formula, symmetry, case, theory, remark, result
bixbyite In2O3, Ia-3, "interstitial B, charge +3, no free-carrier scattering, 1e20 defects/cm³", HSE06 (partly with r²SCAN force constants) + T-matrix and Boltzmann transport, the same calculation in r2SCAN missed its lab check on dopants that give free carriers; the defect's scattering is probably a little low, average phonon-defect scattering rate at 0.5 THz due to force-constant changes only 0.18 ns⁻¹; average phonon-defect scattering rate at 1 THz due to force-constant changes only 3.2 ns⁻¹; average phonon-defect scattering rate at 1.5 THz due to force-constant changes only 19 ns⁻¹; average phonon-defect scattering rate at 2 THz due to force-constant changes only 63 ns⁻¹; average phonon-defect scattering rate at 3 THz due to force-constant changes only 150 ns⁻¹; average phonon-defect scattering rate at 4 THz due to force-constant changes only 130 ns⁻¹
"substrate-free Hf0.5Zr0.5O2 film 6 cation layers thick, cut parallel to the (001) plane of the tetragonal P42/nmc crystal", -, "indexed with a = 3.6 Å, b = 3.6 Å, c = 5.2 Å, alternating Hf/Zr layers, coverage of 2 HCl per 26 Å² surface cell on each side", r²SCAN on r²SCAN+rVV10 geometries, not checked against measurements; sensitive to the arrangement of H, magnitude of the vacuum-level offset between the two faces 0.00 eV
tungsten trioxide, P21/c, "As_W, using elemental reference phases for the atomic chemical potentials", r²SCAN with HSE06 band edges, not checked against measurements, defect formation energy with E_F halfway between the VBM and CBM 6.69 eV; defect charge state q (E_F at midgap) -1 e
vacuum-separated ZrO2 (111) slab containing 10 cation planes and constructed from the non-centrosymmetric orthorhombic structure (space group Pca2_1), -, "polar along c, both faces bare", PBEsol on r²SCAN+rVV10 geometries, not checked against measurements; includes the effect of the field from its faces' net charge, slab energy in excess of the bulk crystal divided by the total area of both surfaces 1.437 J/m^2; energy above the bulk monoclinic (P21/c) polymorph 257.5 meV per cation
gas-phase reaction Ti(OMe)3(OtBu) → Ti(OMe)3 + OtBu, -, -, a collision-limit estimate on CCSD(T)//PBE0-D3(BJ), not checked against measurements, log10 of an upper bound on the high-pressure rate constant in s⁻¹ at 200 °C -24.6; log10 of an upper bound on the high-pressure rate constant in s⁻¹ at 300 °C -16.5; log10 of an upper bound on the high-pressure rate constant in s⁻¹ at 400 °C -10.9
"β-Si3N4(0001) with 6.0 OH and 6.0 NH per nm², carrying the product of O-H* + Ru(EtCp)2 → O-Ru(EtCp)* + EtCpH", -, "reaction Ru(EtCp)* + H2 → RuH(EtCp)* + H* (with that H on an atom that held the fragment), 10 Pa gas pressure, 1.50 nm² cell", transition-state theory on optB88-vdW//r²SCAN+rVV10, "not checked against measurements; includes a rearrangement of the surface; the product can fall back, so it assumes a further step that takes 1 s; the slab has a lower form", "log10(r_net / s⁻¹) per site at 150 °C, competing reactions neglected -12.8; log10(r_net / s⁻¹) per site at 250 °C, competing reactions neglected -12.4; log10(r_net / s⁻¹) per site at 350 °C, competing reactions neglected -12.2; log10(r_net / s⁻¹) per site at 450 °C, competing reactions neglected -12.1"
titanium aluminum carbide 312, P63/mmc, structure optimized with r2SCAN, LAK + Boltzmann transport with a constant relaxation time, the same calculation in r2SCAN missed its lab check on Hall coefficients for a constant mean free path; so anisotropic that a polycrystal's value can lie far from the mean, "normal Hall coefficient at 295 K (low field along a, negative for n-type conduction) 1.97 ×10⁻¹⁰ m³/C; low-field ordinary Hall coeff. (295 K, B ∥ c, n-type negative) 0.702 ×10⁻¹⁰ m³/C; ordinary Hall coefficient R_0 in the weak-field limit at 295 K, averaged over directions (negative for electron-like carriers) 1.55 ×10⁻¹⁰ m³/C"
α-quartz silica, P3221, "Au_Si, spin-polarized, total moment 0 μB at charge state -1 and 1 μB at charge state -2", HSE06, "a lower electronic state was found; one vibration describes it poorly; such barriers missed their lab check, and real ones can be far lower", "electron capture barrier E_b (classical, CCD, initial charge state q = -1) 0.08 eV; E_b (Marcus), electron capture, q = -1 0.01 eV; ΔE_b for h⁺ capture (Marcus), initial charge state -2 1.77 eV"
otherwise H-terminated GaN(0001) with one Si atom substituted at the nearest equivalent top-layer site not bonded to the reaction site, -, "reaction CH3* + H* → CH4(g) (recombinative desorption) at two neighbouring top atoms (Ga-CH3 and Ga-H), H on 3 of every 4 surface atoms, 1.05 nm² slab cell", transition-state theory on HSE06-D3(BJ)//r²SCAN+rVV10, r2SCAN+rVV10 missed its lab check on barriers, "log10 of the rate coefficient for crossing the barrier, in s⁻¹, at 700 °C -1.0; log10 of the rate coefficient for crossing the barrier, in s⁻¹, at 900 °C 1.5; log10 of the rate coefficient for crossing the barrier, in s⁻¹, at 1100 °C 3.2"
aluminum nitride, -, "Br_N, charge state +2, free-carrier scattering neglected, defect concentration 1 × 10²⁰ cm⁻³", HSE06 (partly with r²SCAN force constants) + T-matrix and Boltzmann transport, the same calculation in r2SCAN missed its lab check on dopants that give free carriers, "average phonon-defect relaxation rate 1/τ at 2 THz, mass mismatch only 0.84 ns⁻¹; average phonon-defect relaxation rate 1/τ at 3 THz, mass mismatch only 5.9 ns⁻¹; average phonon-defect relaxation rate 1/τ at 4 THz, mass mismatch only 32 ns⁻¹; average phonon-defect relaxation rate 1/τ at 6 THz, mass mismatch only 200 ns⁻¹; average phonon-defect relaxation rate 1/τ at 8 THz, mass mismatch only 60 ns⁻¹; average phonon-defect relaxation rate 1/τ at 12 THz, mass mismatch only 89 ns⁻¹"
gas-phase dissociation InH2Et⁻ → InHEt + H⁻, -, -, ωB97M-V//ωB97X-D3(BJ), not checked against measurements, ΔE of dissociation at 0 K 2.70 eV
Ti-doped rocksalt Al0.67Sc0.33N with Ti on 18.8% of cation sites and charge-compensating cation vacancies on 6.25%, -, "fully relaxed, single Al20Sc16Ti9N48 SQS", r²SCAN+rVV10, not checked against measurements, unit-cell edge length a 4.256 angstrom
"loss of one O atom from adsorbed HCOOH to the Mo(110) surface, leaving CHOH* and O*, at a bromine precoverage of 5.3 atoms per nm²", -, 1.12 nm² of surface per periodic cell, rev-vdW-DF2, "this method missed its lab check on clean surfaces' barriers; the barrier may be too high, as the path starts above the reactants' lowest state", "change in transition-state energy from the clean surface, with both energies relative to the gas 0.64 eV"
cyclo[CCHCH(O)CHCH]* + O* → cyclo[CCCH(O)CHCH]* + OH* on Ru(10-11), -, -, rev-vdW-DF2, not checked against measurements, "energy change of the surface reaction, each species adsorbed on its own 0.84 eV"
amorphous InGaZnO4 of low density (4.75 g/cm³), -, "O atom (bonded to 1 In and 2 Ga; 3.76 Å from the defect) at an O vacancy (charge +2; the missing O was bonded to 1 In, 1 Ga and 1 Zn; nearest metals Zn at 2.0 Å, In at 2.3 Å, Ga at 2.9 Å, Zn at 3.2 Å and Ga at 3.3 Å)", LAK on r²SCAN geometries, such values missed their lab check; a learned potential made the glass, ¹⁷O quadrupolar coupling constant C_Q 4.01 MHz
anatase titanium dioxide, -, "H_i–V_Ti complex, charge -3, C1 symmetry, local vibrational mode: the highest of 2, mainly a stretch of O-H", r2SCAN, "rough, as the stretch pulls hard on its neighbours", harmonic vibrational frequency 3265 1/cm; harmonic frequency with the defect's H replaced by D 2382 1/cm; harmonic frequency ω with an O atom 0.99 Å away from the defect's H labeled as ¹⁸O instead of ¹⁶O 3254 1/cm
titanium monosilicide, Pnma, "freestanding 0.54 nm (010) film, 3-atomic-layer-thick film", r2SCAN, not checked against measurements, "energy per atom relative to the bulk crystal at 0 K 0.671 eV per atom; energy relative to bulk, normalised to the nominal surface area (T = 0 K) 1.99 J/m^2"
C, Fd-3m, "Ge on C's site, neutral, 1e20 defects/cm³", PBEsol (partly with r²SCAN force constants) + T-matrix and Boltzmann transport, the same calculation in r2SCAN missed its lab check, phonon thermal conductivity at 200 K 937 W/mK; phonon thermal conductivity at 400 K 514 W/mK; phonon thermal conductivity at 600 K 440 W/mK
amorphous Al2O3 with 7.2 OH/nm², -, "reaction O-H* + SiMe3(NMe2) → O-SiMe3* + HNMe2 (SiMe3(NMe2) = (dimethylamino)trimethylsilane), cell footprint 1.11 nm²", r²SCAN+rVV10, not checked against measurements; one patch of a glass that a learned potential made; the gaseous product is hardly bound there; the slab has a lower form, energy of the adsorbed products relative to the separated reactants -0.45 eV
gas-phase ion-pair formation e⁻ + NEt → C2H5⁻ + N⁺ + e⁻, -, parent molecule: ethylnitrene, ωB97M-V//ωB97X-D3(BJ), not checked against measurements, thermochemical threshold E_th(0 K) 17.96 eV
Cl substituting for Al at the Σ5 (310)[001] symmetric tilt grain boundary in CsCl-type IrAl, -, one solute atom per 0.85 nm², r2SCAN, not checked against measurements, "Rice-Wang change in work of separation per solute atom, solute at its most stable site on either fracture surface (negative if embrittling) -2.94 eV; change in work of separation per unit area (solute at its most stable site on either fracture surface) -0.55 J/m^2; free-surface segregation energy ΔE_seg^FS in IrAl, relative to the solute on a substitutional bulk site, for the most stable site on either fracture surface (negative = segregation favored) -5.76 eV"
clean Si(001) 2×1, -, "reaction Si2H6(g) → Si2H5* + H* (dissociative adsorption; Si2H5 goes to the P atom and H to the Si atom) at the two atoms of one dimer (bare Si and bare P), cell cross-section 2.36 nm² parallel to the surface", transition-state theory on r²SCAN+rVV10, this method missed its lab check on barriers, "log10 of the reaction rate per free site in s⁻¹ from the gas at 1 Torr and 400 °C 1.2; log10 of the reaction rate per free site in s⁻¹ from the gas at 1 Torr and 600 °C 1.4; log10 of the reaction rate per free site in s⁻¹ from the gas at 1 Torr and 800 °C 1.5; log10 of the reaction rate per free site in s⁻¹ from the gas at 1 Torr and 1000 °C 1.6; log₁₀ of the first-order rate constant for reaction from the adsorbed state, in s⁻¹, at 400 °C 7.8; log₁₀ of the first-order rate constant for reaction from the adsorbed state, in s⁻¹, at 600 °C 8.7"
tetragonal ZrO2 in P42/nmc with Y at 6.25% and Gd at 6.25% of the cation sites and O vacancies at 3.12% of the O sites for charge neutrality, -, "fully relaxed, single Zr28Y2Gd2O62 SQS", r²SCAN+rVV10, -, mean atomic charge of Y from Bader analysis 2.26 e; mean atomic charge of Zr from Bader analysis 2.69 e; mean atomic charge of Gd from Bader analysis 2.23 e; mean atomic charge of O from Bader analysis -1.36 e
non-polar orthorhombic (Pbcn) Hf0.5Zr0.5O2, -, "clamped to the polar phase's (001) plane at -3% biaxial strain, in its own lowest orientation, one quasi-random Hf16Zr16O64 cell", r²SCAN+rVV10, -, effective coordination number of hafnium 5.8; mean interatomic distance from Hf to its bonded neighbors 2.069 angstrom; effective coordination number of zirconium 5.7; mean interatomic distance from Zr to its bonded neighbors 2.082 angstrom; effective coordination number of oxygen 2.9; mean interatomic distance from O to its bonded neighbors 2.075 angstrom
the gas-phase dissociative ionization e⁻ + GeH3(SMe) → GeH3⁺ + SMe + 2 e⁻, -, -, r²SCAN-D4//ωB97X-D3(BJ), not checked against measurements, thermochemical threshold E_th(0 K) 11.16 eV
O vacancy with added H near the amorphous SiO2/amorphous InGaZnO4 interface (model 2), -, "depth in a-InGaZnO4 = 6.4 Å, relative to interface 2", HSE06, one site in one model; includes a wider rearrangement of the stack; a lower structure may be missing; the passivant doesn't stay bonded at the defect; not checked against measurements, "detachment energy of hydrogen as a free atom when the Fermi level lies at the valence band edge of amorphous InGaZnO4 5.41 eV; binding energy with respect to atomic H (positive = exothermic binding) at E_F = E_V + E_g/2 of amorphous InGaZnO4 4.10 eV; binding energy E_b referenced to an isolated H atom, positive for a bound state, for the Fermi level at the conduction band minimum of amorphous InGaZnO4 2.79 eV"
silicon, -, O_Si, r²SCAN with HSE06 band edges, a less sure level; such peaks were too low in GaN, "free-to-bound emission peak (radiative hole capture, initial q = -1) 0.72 eV"
bulk crystalline ZnO, P63mc, etch reaction ZnO(s) + 2 HCl(g) + CH3CN(g) → ZnCl2(CH3CN)(g) + H2O(g), HSE06-D3(BJ)//r²SCAN+rVV10, only r2SCAN+rVV10 has a lab check's verdict, ΔE_overall per atom removed -0.65 eV
gaseous Zr(C8H11)2Cl2 (C8H11 has SMILES Cc1c[c-](C)cc1C), -, "from the crystal with space group C2/c, 2 formula units per primitive cell", rev-vdW-DF2, -, μ 4.46 D; average Zr–Cl bond length 2.436 angstrom; average Zr–C bond length 2.541 angstrom
one Na adatom on free-standing monolayer h-BN with a Stone-Wales defect, -, at the first-order saddle point of the penetration path, r²SCAN+rVV10, the atom heals the defect, sheet distortion energy (E_dist) 3.17 eV
Σ25(710) symmetric tilt grain boundary about the [001] axis in body-centered cubic tantalum, -, -, RPBE, not checked against measurements, W_sep 3.75 J/m^2
non-crystalline In-Ga oxide of metal composition In:Ga = 1:2, -, "O atom (bonded to 2 In and 1 Ga; 3.03 Å from the defect) at interstitial H (charge +1; as a hydroxyl; nearest metals Ga at 2.5 Å, In at 2.6 Å, In at 2.6 Å, In at 2.9 Å and In at 2.9 Å)", LAK on r²SCAN geometries, such values missed their lab check; a learned potential made the glass; includes a lasting rearrangement of the glass, ¹⁷O quadrupolar coupling constant C_Q 4.27 MHz